[LAK with a full core hole on r2SCAN geometries] a-InGaZnO (In:Ga:Zn = 2:1:3), O atom (neighbours Ga at 1.82 Å (which has 4 O), Zn at 1.95 Å (5 O), Zn at 2.06 Å (4 O), In at 2.14 Å (6 O)), pristine structure from quench run 5, 1 eV line broadening, absolute energy scale set by the measured peak of ZnO (remark: not checked against measurements; a learned potential made the glass): peak cross-section of the O K-edge absorption (1st of 3 peaks) = 0.91 Mb, peak cross-section of the O K-edge absorption (2nd of 3 peaks) = 0.92 Mb, peak cross-section of the O K-edge absorption (3rd of 3 peaks) = 0.52 Mb
[r2SCAN with half a core hole] amorphous In2O3, O atom (neighbours In at 2.11 Å (which has 5 O), In at 2.14 Å (5 O), In at 2.33 Å (6 O), In at 2.39 Å (6 O); 2.53 Å from the defect) at an O vacancy (charge +2; the missing O was bonded to 3 In; nearest metals In at 2.3 Å, In at 2.3 Å, In at 2.6 Å, In at 3.0 Å and In at 3.5 Å), 1 eV broadening, energy scale calibrated to ZnO's measured peak (remark: not checked against measurements; a learned potential made the glass; includes a lasting rearrangement of the glass): peak cross-section of the O K-edge absorption (1st of 3 peaks) = 1.11 Mb, peak cross-section of the O K-edge absorption (2nd of 3 peaks) = 0.89 Mb, peak cross-section of the O K-edge absorption (3rd of 3 peaks) = 0.67 Mb
[LAK with a full core hole on r2SCAN geometries] amorphous In-Ga-Zn oxide (In:Ga:Zn = 3:1:2), O atom (neighbours Zn at 1.87 Å (which has 4 O), Ga at 1.97 Å (5 O), In at 2.13 Å (6 O), In at 2.34 Å (7 O)), defect-free, quenched sample 6, 1 eV broadening, energy scale calibrated to ZnO's measured peak (remark: not checked against measurements; a learned potential made the glass): peak cross-section of the O K-edge absorption (1st of 2 peaks) = 1.30 Mb, peak cross-section of the O K-edge absorption (2nd of 2 peaks) = 0.51 Mb
[LAK with a full core hole on r2SCAN geometries] low-density amorphous structure of InGaZnO4 at 5.24 grams per cubic centimetre, O atom (neighbours Ga at 1.87 Å (which has 4 O), Zn at 1.89 Å (3 O), Zn at 2.06 Å (4 O), Zn at 2.12 Å (4 O); 3.26 Å from the defect) at an O vacancy (charge +2; the missing O was bonded to 2 Ga and 2 Zn; nearest metals Zn at 1.8 Å, Zn at 2.5 Å, Ga at 2.5 Å, Ga at 2.6 Å and Zn at 3.5 Å), broadened by 1 eV, energy scale aligned to the experimental peak of ZnO (remark: not checked against measurements; a learned potential made the glass; includes a lasting rearrangement of the glass): peak cross-section of the O K-edge absorption (1st of 5 peaks) = 1.04 Mb, peak cross-section of the O K-edge absorption (2nd of 5 peaks) = 0.91 Mb, peak cross-section of the O K-edge absorption (3rd of 5 peaks) = 0.63 Mb, peak cross-section of the O K-edge absorption (4th of 5 peaks) = 0.49 Mb, peak cross-section of the O K-edge absorption (5th of 5 peaks) = 0.45 Mb
[r2SCAN with half a core hole] amorphous In-Ga-Zn oxide (In:Ga:Zn = 1:3:6), O atom (neighbours Ga at 1.87 Å (which has 4 O), Zn at 1.99 Å (4 O), Zn at 2.02 Å (4 O), Zn at 2.26 Å (3 O); 3.45 Å from the defect) at an O vacancy (charge 0; the missing O was bonded to 4 Zn; nearest metals Zn at 1.6 Å, Zn at 1.8 Å, Zn at 1.8 Å, Zn at 2.9 Å and Zn at 3.1 Å), 1 eV broadening, energy scale calibrated to ZnO's measured peak (remark: not checked against measurements; a learned potential made the glass): peak cross-section of the O K-edge absorption (the only peak) = 1.50 Mb
[r2SCAN with a full core hole] amorphous In-Ga-O with In:Ga = 1:2, O atom (neighbours Ga at 1.82 Å (which has 4 O), Ga at 1.91 Å (5 O), In at 2.12 Å (6 O)), pristine structure from quench run 6, 1 eV line broadening, absolute energy scale set by the measured peak of ZnO (remark: not checked against measurements; a learned potential made the glass): peak cross-section of the O K-edge absorption (1st of 3 peaks) = 0.81 Mb, peak cross-section of the O K-edge absorption (2nd of 3 peaks) = 1.01 Mb, peak cross-section of the O K-edge absorption (3rd of 3 peaks) = 0.41 Mb
[r2SCAN with a full core hole] a-InGaZnO (In:Ga:Zn = 1:2:1), O atom (neighbours Ga at 1.80 Å (which has 4 O), Ga at 1.89 Å (5 O), Ga at 1.97 Å (5 O)), pristine structure from quench run 8, 1 eV line broadening, absolute energy scale set by the measured peak of ZnO (remark: not checked against measurements; a learned potential made the glass): peak cross-section of the O K-edge absorption (1st of 3 peaks) = 1.07 Mb, peak cross-section of the O K-edge absorption (2nd of 3 peaks) = 0.72 Mb, peak cross-section of the O K-edge absorption (3rd of 3 peaks) = 0.53 Mb
[r2SCAN with half a core hole] amorphous In-Ga-O with In:Ga = 1:5, O atom (neighbours Ga at 1.77 Å (which has 4 O), Ga at 1.80 Å (4 O); 2.2 Å from the defect) at an O vacancy (charge +2; the missing O was bonded to 1 In and 2 Ga; nearest metals Ga at 2.0 Å, In at 2.4 Å, Ga at 2.5 Å, Ga at 3.4 Å and Ga at 3.7 Å), broadened by 1 eV, energy scale aligned to the experimental peak of ZnO (remark: not checked against measurements; a learned potential made the glass; the structure isn't a minimum in HSE06; includes a lasting rearrangement of the glass): peak cross-section of the O K-edge absorption (1st of 4 peaks) = 0.88 Mb, peak cross-section of the O K-edge absorption (2nd of 4 peaks) = 0.91 Mb, peak cross-section of the O K-edge absorption (3rd of 4 peaks) = 0.72 Mb, peak cross-section of the O K-edge absorption (4th of 4 peaks) = 0.57 Mb
[LAK with a full core hole on r2SCAN geometries] amorphous In-Zn-O with In:Zn = 1:2, O atom (neighbours Zn at 1.97 Å (which has 4 O), Zn at 1.98 Å (4 O), In at 2.10 Å (6 O), In at 2.27 Å (6 O)), pristine structure from quench run 5, 1 eV line broadening, absolute energy scale set by the measured peak of ZnO (remark: not checked against measurements; a learned potential made the glass): peak cross-section of the O K-edge absorption (1st of 4 peaks) = 0.97 Mb, peak cross-section of the O K-edge absorption (2nd of 4 peaks) = 0.86 Mb, peak cross-section of the O K-edge absorption (3rd of 4 peaks) = 0.87 Mb, peak cross-section of the O K-edge absorption (4th of 4 peaks) = 0.39 Mb
[r2SCAN with half a core hole] amorphous In-Ga-O with In:Ga = 2:1, O atom (neighbours In at 2.06 Å (which has 5 O), In at 2.15 Å (6 O), In at 2.28 Å (6 O), In at 2.42 Å (6 O)), pristine structure from quench run 8, 1 eV line broadening, absolute energy scale set by the measured peak of ZnO (remark: not checked against measurements; a learned potential made the glass): peak cross-section of the O K-edge absorption (1st of 4 peaks) = 1.61 Mb, peak cross-section of the O K-edge absorption (2nd of 4 peaks) = 0.67 Mb, peak cross-section of the O K-edge absorption (3rd of 4 peaks) = 0.72 Mb, peak cross-section of the O K-edge absorption (4th of 4 peaks) = 0.69 Mb
[r2SCAN with a full core hole] a-InGaZnO (In:Ga:Zn = 10:1:1), O atom (neighbours Ga at 1.88 Å (which has 5 O), Zn at 1.93 Å (4 O), In at 2.13 Å (5 O); 1.88 Å from the defect) at an O vacancy (charge +2; the missing O was bonded to 2 In and 1 Zn; nearest metals Zn at 2.2 Å, In at 2.3 Å, In at 2.9 Å, Ga at 3.0 Å and In at 3.6 Å), broadened by 1 eV, energy scale aligned to the experimental peak of ZnO (remark: not checked against measurements; a learned potential made the glass): peak cross-section of the O K-edge absorption (1st of 4 peaks) = 1.24 Mb, peak cross-section of the O K-edge absorption (2nd of 4 peaks) = 0.74 Mb, peak cross-section of the O K-edge absorption (3rd of 4 peaks) = 0.56 Mb, peak cross-section of the O K-edge absorption (4th of 4 peaks) = 0.50 Mb
[LAK with a full core hole on r2SCAN geometries] a-InGaZnO (In:Ga:Zn = 3:2:1), O atom (neighbours In at 2.06 Å (which has 4 O), In at 2.21 Å (5 O), In at 2.21 Å (6 O), In at 2.37 Å (6 O); 2.76 Å from the defect) at an O vacancy (charge +2; the missing O was bonded to 4 In; nearest metals In at 2.2 Å, In at 2.4 Å, In at 2.5 Å, In at 2.5 Å and In at 3.0 Å), broadened by 1 eV, energy scale aligned to the experimental peak of ZnO (remark: not checked against measurements; a learned potential made the glass): peak cross-section of the O K-edge absorption (1st of 3 peaks) = 0.96 Mb, peak cross-section of the O K-edge absorption (2nd of 3 peaks) = 0.83 Mb, peak cross-section of the O K-edge absorption (3rd of 3 peaks) = 0.38 Mb